Computed values

DFT-r2SCAN gives the Mössbauer signal from 119Sn nuclei in BiCm₃Sn₄O₁₄ (space group #166) a mean isomer shift against CaSnO3 or SnO2 of 0.13 mm/s.

DFT-r2SCAN predicts that AlNi₃Sc₃ (space group #63) has a unscreened plasma energy of free electrons of 3.31 eV, a least unscreened plasma energy over polarisations of 2.14 eV, a lowest plasmon of 14.03 eV, a plasmonic quality −ε1/ε2 at 633 nm of 0.08, a sunlight absorbed by an opaque piece of 40 % and a daylight through a 10 nm film of 27 %.